Computed values

optB88-vdW//rev-vdW-DF2 predicts that AlCl2F/IrAl(110) with mixed Al/Ir termination (remark: the same calculation in rev-vdW-DF2 missed its lab check on binding energies) has an adsorption free energy in the harmonic approximation at 200 °C and 10 Pa of -0.90 eV, an adsorption free energy in the harmonic approximation at 300 °C and 10 Pa of -0.63 eV and an adsorption free energy in the harmonic approximation at 400 °C and 10 Pa of -0.37 eV.
RPBE//rev-vdW-DF2 predicts that adsorbed BH2OC(CH3)(CHC(CH3)(O)) on Mo(321) (remark: the same calculation in rev-vdW-DF2 missed its lab check on binding energies) has an adsorption free energy in the harmonic approximation at 200 °C and 10 Pa of -0.49 eV, an adsorption free energy in the harmonic approximation at 300 °C and 10 Pa of -0.18 eV and an adsorption free energy in the harmonic approximation at 400 °C and 10 Pa of 0.12 eV.
r²SCAN+rVV10//rev-vdW-DF2 gives SiI3OCH(CH2N(CH3)2)(CH3) on Ni/Si-terminated NiSi(111) (remark: the same calculation in rev-vdW-DF2 missed its lab check on binding energies) an adsorption free energy in the harmonic approximation at 200 °C and 10 Pa of -0.35 eV, an adsorption free energy in the harmonic approximation at 300 °C and 10 Pa of -0.03 eV and an adsorption free energy in the harmonic approximation at 400 °C and 10 Pa of 0.29 eV.
optB88-vdW//rev-vdW-DF2 predicts that SiF(CH3)3 on the (111) surface of platinum (remark: the same calculation in rev-vdW-DF2 missed its lab check on binding energies) has an adsorption free energy in the harmonic approximation at 200 °C and 10 Pa of 0.51 eV, an adsorption free energy in the harmonic approximation at 300 °C and 10 Pa of 0.73 eV and an adsorption free energy in the harmonic approximation at 400 °C and 10 Pa of 0.95 eV.
rev-vdW-DF2 predicts that the SiF3N(CH3)2 adsorbate on (021)-oriented C49 TiSi2 terminated by its Si plane (lattice constants a < c < b) (remark: this method missed its lab check on binding energies) has an adsorption free energy in the harmonic approximation at 200 °C and 10 Pa of 0.78 eV, an adsorption free energy in the harmonic approximation at 300 °C and 10 Pa of 1.04 eV and an adsorption free energy in the harmonic approximation at 400 °C and 10 Pa of 1.30 eV.
optB88-vdW//rev-vdW-DF2 gives TiCl4 adsorbed on Si-terminated TiSi(210) (axes b < c < a) (remark: the same calculation in rev-vdW-DF2 missed its lab check on binding energies) an adsorption free energy in the harmonic approximation at 200 °C and 10 Pa of -1.08 eV, an adsorption free energy in the harmonic approximation at 300 °C and 10 Pa of -0.81 eV and an adsorption free energy in the harmonic approximation at 400 °C and 10 Pa of -0.54 eV.
r²SCAN+rVV10//rev-vdW-DF2 gives AlBr adsorbed on Al-terminated γ-TiAl(110) (remark: the same calculation in rev-vdW-DF2 missed its lab check on binding energies; the slab's lower magnetic state isn't used) an adsorption free energy in the harmonic approximation at 200 °C and 10 Pa of -1.66 eV, an adsorption free energy in the harmonic approximation at 300 °C and 10 Pa of -1.42 eV and an adsorption free energy in the harmonic approximation at 400 °C and 10 Pa of -1.19 eV.
rev-vdW-DF2 gives RhF5 on the (111) surface of rhodium (remark: this method missed its lab check on binding energies) an adsorption free energy in the harmonic approximation at 200 °C and 10 Pa of -3.28 eV, an adsorption free energy in the harmonic approximation at 300 °C and 10 Pa of -2.99 eV and an adsorption free energy in the harmonic approximation at 400 °C and 10 Pa of -2.71 eV.
r²SCAN+rVV10//rev-vdW-DF2 predicts that Al(N(CH3)2)3 on the Al/Co-terminated CoAl(110) surface (remark: the same calculation in rev-vdW-DF2 missed its lab check on binding energies; the slab's lower magnetic state isn't used) has an adsorption free energy in the harmonic approximation at 200 °C and 10 Pa of -1.18 eV, an adsorption free energy in the harmonic approximation at 300 °C and 10 Pa of -0.87 eV and an adsorption free energy in the harmonic approximation at 400 °C and 10 Pa of -0.57 eV.
rev-vdW-DF2 predicts that Al(Me-amd)(CH3)2 adsorbed on Ru(10-15) (Me-amd: N,N'-dimethylacetamidinate) (remark: this method missed its lab check on binding energies; some starts fell apart, so it may be short-lived) has an adsorption free energy in the harmonic approximation at 200 °C and 10 Pa of -1.37 eV, an adsorption free energy in the harmonic approximation at 300 °C and 10 Pa of -1.02 eV and an adsorption free energy in the harmonic approximation at 400 °C and 10 Pa of -0.67 eV.
RPBE//rev-vdW-DF2 predicts that SiCl2 adsorbed on Ni(111) (remark: the same calculation in rev-vdW-DF2 missed its lab check on binding energies) has an adsorption free energy in the harmonic approximation at 200 °C and 10 Pa of -0.73 eV, an adsorption free energy in the harmonic approximation at 300 °C and 10 Pa of -0.48 eV and an adsorption free energy in the harmonic approximation at 400 °C and 10 Pa of -0.23 eV.
rev-vdW-DF2 predicts that CH3NCH2/NiAl(110) with mixed Al/Ni termination (remark: this method missed its lab check on binding energies) has an adsorption free energy in the harmonic approximation at 200 °C and 10 Pa of 0.22 eV, an adsorption free energy in the harmonic approximation at 300 °C and 10 Pa of 0.49 eV and an adsorption free energy in the harmonic approximation at 400 °C and 10 Pa of 0.76 eV.
RPBE//rev-vdW-DF2 gives Si2H6 adsorbed on Si-terminated Mo3Si(110) (remark: the same calculation in rev-vdW-DF2 missed its lab check on binding energies; an adsorbate has partly split) an adsorption free energy in the harmonic approximation at 200 °C and 10 Pa of 0.51 eV, an adsorption free energy in the harmonic approximation at 300 °C and 10 Pa of 0.79 eV and an adsorption free energy in the harmonic approximation at 400 °C and 10 Pa of 1.06 eV.
rev-vdW-DF2 gives CH3CCC(CH3)O/CoSi2(110) with mixed Co/Si termination (remark: this method missed its lab check on binding energies) an adsorption free energy in the harmonic approximation at 200 °C and 10 Pa of -1.52 eV, an adsorption free energy in the harmonic approximation at 300 °C and 10 Pa of -1.20 eV and an adsorption free energy in the harmonic approximation at 400 °C and 10 Pa of -0.88 eV.
optB88-vdW//rev-vdW-DF2 gives surface-bound SiCl3N(CH3)2 on IrSi (011) in the b < a < c axis setting, Si-terminated (remark: the same calculation in rev-vdW-DF2 missed its lab check on binding energies) an adsorption free energy in the harmonic approximation at 200 °C and 10 Pa of 0.34 eV, an adsorption free energy in the harmonic approximation at 300 °C and 10 Pa of 0.63 eV and an adsorption free energy in the harmonic approximation at 400 °C and 10 Pa of 0.92 eV.
RPBE//rev-vdW-DF2 predicts that NO adsorbed on Ni-terminated δ-Ni2Si(100) (axes b < a < c) (remark: the same calculation in rev-vdW-DF2 missed its lab check on binding energies) has an adsorption free energy in the harmonic approximation at 200 °C and 10 Pa of -0.61 eV, an adsorption free energy in the harmonic approximation at 300 °C and 10 Pa of -0.38 eV and an adsorption free energy in the harmonic approximation at 400 °C and 10 Pa of -0.15 eV.
optB88-vdW//rev-vdW-DF2 gives NO/MoSi2(10-11) (hexagonal phase, Si termination) (remark: the same calculation in rev-vdW-DF2 missed its lab check on binding energies; some starts fell apart, so it may be short-lived) an adsorption free energy in the harmonic approximation at 200 °C and 10 Pa of -1.26 eV, an adsorption free energy in the harmonic approximation at 300 °C and 10 Pa of -0.99 eV and an adsorption free energy in the harmonic approximation at 400 °C and 10 Pa of -0.73 eV.
rev-vdW-DF2 predicts that HCN on Mo/N-terminated β-Mo2N(001) (remark: this method missed its lab check on binding energies) has an adsorption free energy in the harmonic approximation at 200 °C and 10 Pa of -1.19 eV, an adsorption free energy in the harmonic approximation at 300 °C and 10 Pa of -0.93 eV and an adsorption free energy in the harmonic approximation at 400 °C and 10 Pa of -0.68 eV.
r²SCAN+rVV10//rev-vdW-DF2 predicts that surface-bound Al(CH3)Cl2 on aluminum-terminated Al3Ti(110) (remark: the same calculation in rev-vdW-DF2 missed its lab check on binding energies) has an adsorption free energy in the harmonic approximation at 200 °C and 10 Pa of -0.58 eV, an adsorption free energy in the harmonic approximation at 300 °C and 10 Pa of -0.32 eV and an adsorption free energy in the harmonic approximation at 400 °C and 10 Pa of -0.06 eV.
optB88-vdW//rev-vdW-DF2 predicts that WOCl4 adsorbed on W(110) (remark: the same calculation in rev-vdW-DF2 missed its lab check on binding energies; some starts fell apart, so it may be short-lived) has an adsorption free energy in the harmonic approximation at 200 °C and 10 Pa of -3.24 eV, an adsorption free energy in the harmonic approximation at 300 °C and 10 Pa of -2.96 eV and an adsorption free energy in the harmonic approximation at 400 °C and 10 Pa of -2.69 eV.
optB88-vdW//rev-vdW-DF2 predicts that CH3Cl/RhAl(110) with mixed Al/Rh termination (remark: the same calculation in rev-vdW-DF2 missed its lab check on binding energies) has an adsorption free energy in the harmonic approximation at 200 °C and 10 Pa of 0.60 eV, an adsorption free energy in the harmonic approximation at 300 °C and 10 Pa of 0.81 eV and an adsorption free energy in the harmonic approximation at 400 °C and 10 Pa of 1.02 eV.
optB88-vdW//rev-vdW-DF2 gives surface-bound CH3CHO on aluminum-terminated RuAl(100) (remark: the same calculation in rev-vdW-DF2 missed its lab check on binding energies) an adsorption free energy in the harmonic approximation at 200 °C and 10 Pa of -0.49 eV, an adsorption free energy in the harmonic approximation at 300 °C and 10 Pa of -0.22 eV and an adsorption free energy in the harmonic approximation at 400 °C and 10 Pa of 0.05 eV.
rev-vdW-DF2 gives Ir(hfac)(CO)2 adsorbed on Ir(111) (hfac: hexafluoroacetylacetonate) (remark: this method missed its lab check on binding energies) an adsorption free energy in the harmonic approximation at 200 °C and 10 Pa of -1.34 eV, an adsorption free energy in the harmonic approximation at 300 °C and 10 Pa of -1.02 eV and an adsorption free energy in the harmonic approximation at 400 °C and 10 Pa of -0.70 eV.
rev-vdW-DF2 gives Al(CH3)I2/Al3Sc(111) with mixed Al/Sc termination (remark: this method missed its lab check on binding energies) an adsorption free energy in the harmonic approximation at 200 °C and 10 Pa of -0.87 eV, an adsorption free energy in the harmonic approximation at 300 °C and 10 Pa of -0.60 eV and an adsorption free energy in the harmonic approximation at 400 °C and 10 Pa of -0.34 eV.
RPBE//rev-vdW-DF2 predicts that surface-bound AlHI2 on aluminum-terminated Al3Ta(110) (remark: the same calculation in rev-vdW-DF2 missed its lab check on binding energies) has an adsorption free energy in the harmonic approximation at 200 °C and 10 Pa of -0.33 eV, an adsorption free energy in the harmonic approximation at 300 °C and 10 Pa of -0.05 eV and an adsorption free energy in the harmonic approximation at 400 °C and 10 Pa of 0.22 eV.
r²SCAN+rVV10//rev-vdW-DF2 gives H2O on Si-terminated tetragonal WSi2(112) (remark: the same calculation in rev-vdW-DF2 missed its lab check on binding energies) an adsorption free energy in the harmonic approximation at 200 °C and 10 Pa of 0.49 eV, an adsorption free energy in the harmonic approximation at 300 °C and 10 Pa of 0.71 eV and an adsorption free energy in the harmonic approximation at 400 °C and 10 Pa of 0.91 eV.
r²SCAN+rVV10//rev-vdW-DF2 gives CH4 adsorbed on Si-terminated ZrSi2(021) (axes c < a < b) (remark: the same calculation in rev-vdW-DF2 missed its lab check on binding energies) an adsorption free energy in the harmonic approximation at 200 °C and 10 Pa of 0.66 eV, an adsorption free energy in the harmonic approximation at 300 °C and 10 Pa of 0.80 eV and an adsorption free energy in the harmonic approximation at 400 °C and 10 Pa of 0.95 eV.
RPBE//rev-vdW-DF2 predicts that HCHO adsorbed on the Si-terminated HfSi(210) surface (b < c < a) (remark: the same calculation in rev-vdW-DF2 missed its lab check on binding energies) has an adsorption free energy in the harmonic approximation at 200 °C and 10 Pa of 0.09 eV, an adsorption free energy in the harmonic approximation at 300 °C and 10 Pa of 0.35 eV and an adsorption free energy in the harmonic approximation at 400 °C and 10 Pa of 0.60 eV.
RPBE//rev-vdW-DF2 gives CH2CHCHCHCCH adsorbate on the aluminum-terminated (001) face of θ-CuAl2 (remark: the same calculation in rev-vdW-DF2 missed its lab check on binding energies) an adsorption free energy in the harmonic approximation at 200 °C and 10 Pa of -0.34 eV, an adsorption free energy in the harmonic approximation at 300 °C and 10 Pa of 0.00 eV and an adsorption free energy in the harmonic approximation at 400 °C and 10 Pa of 0.32 eV.
optB88-vdW//rev-vdW-DF2 gives surface-bound MoCl4 on silicon-terminated Mo5Si3(110) (remark: the same calculation in rev-vdW-DF2 missed its lab check on binding energies; a bond is so stretched that an adsorbate may be little more than its pieces; some starts fell apart, so it may be short-lived) an adsorption free energy in the harmonic approximation at 200 °C and 10 Pa of -1.99 eV, an adsorption free energy in the harmonic approximation at 300 °C and 10 Pa of -1.69 eV and an adsorption free energy in the harmonic approximation at 400 °C and 10 Pa of -1.40 eV.
rev-vdW-DF2 predicts that HI adsorbed on N-terminated ε-TaN(10-11) (remark: this method missed its lab check on binding energies; some starts fell apart, so it may be short-lived) has an adsorption free energy in the harmonic approximation at 200 °C and 10 Pa of -0.03 eV, an adsorption free energy in the harmonic approximation at 300 °C and 10 Pa of 0.19 eV and an adsorption free energy in the harmonic approximation at 400 °C and 10 Pa of 0.41 eV.
rev-vdW-DF2 predicts that surface-bound SiH2Br2 on silicon-terminated NbSi2(10-12) (remark: this method missed its lab check on binding energies; some starts fell apart, so it may be short-lived) has an adsorption free energy in the harmonic approximation at 200 °C and 10 Pa of 0.20 eV, an adsorption free energy in the harmonic approximation at 300 °C and 10 Pa of 0.46 eV and an adsorption free energy in the harmonic approximation at 400 °C and 10 Pa of 0.72 eV.